First-principles data

crystal	system	functional	remark	initial-state Zn 1s binding-energy shift (relative to its element's mean in the defect-free film) [eV]	initial-state Zn 1s binding-energy shift (relative to the same atom without the defect) [eV]
amorphous Ga-Zn mixed oxide with a molar Ga-to-Zn ratio of 1:5	Zn atom (bonded to 4 O; 2.83 Å from the defect) at interstitial H (charge -1; as a hydroxyl; nearest metals Ga at 2.4 Å, Zn at 2.6 Å, Zn at 2.7 Å, Zn at 2.8 Å and Zn at 2.8 Å)	r2SCAN	not checked against measurements; a learned potential made the glass; metals trap two of the electrons, and in HSE06 such forms are almost never as stable as charge +1; includes a lasting rearrangement of the glass; without the cell's charged background, about 0.2 eV higher per unit of positive charge; with the core hole its sign may differ	0.09	0.11
amorphous In-Zn mixed oxide with a molar In-to-Zn ratio of 1:2	Zn atom (bonded to 5 O; to 4 O without the defect; 3.99 Å from the defect) at an O vacancy with one H 2.9 Å away (charge -1; as H on metal; the missing O was bonded to 1 In and 3 Zn; the metals nearest to the vacant site are Zn at 1.5 Å, Zn at 1.6 Å, Zn at 1.9 Å, In at 2.7 Å and In at 2.9 Å)	r2SCAN	not checked against measurements; a learned potential made the glass; metals trap two of the electrons, and in HSE06 such forms are almost never as stable as charge +1; without the cell's charged background, about 0.2 eV higher per unit of positive charge; with the core hole its sign may differ	-0.06	-0.26
amorphous Ga-Zn mixed oxide with a molar Ga-to-Zn ratio of 1:2	Zn atom (bonded to 4 O; 3.36 Å from the defect) (the higher in shift of 2 such) at an O vacancy holding one H (charge +1; as H on metal; the missing O was bonded to 1 Ga and 3 Zn; nearest metals Ga at 1.7 Å, Zn at 2.2 Å, Zn at 2.3 Å, Zn at 2.6 Å and Zn at 3.4 Å)	r2SCAN	not checked against measurements; a learned potential made the glass; without the cell's charged background, about 0.2 eV higher per unit of positive charge; with the core hole its sign may differ	0.14	0.05
amorphous Ga-Zn mixed oxide with a molar Ga-to-Zn ratio of 1:1	Zn atom (bonded to 4 O; 3.58 Å from the defect) at interstitial H (charge -1; as a hydroxyl; nearest metals Zn at 2.4 Å, Zn at 2.5 Å, Ga at 2.6 Å, Ga at 2.7 Å and Zn at 2.7 Å)	r2SCAN	not checked against measurements; a learned potential made the glass; metals trap two of the electrons; includes a lasting rearrangement of the glass; without the cell's charged background, about 0.2 eV higher per unit of positive charge; with the core hole its sign may differ	0.20	0.01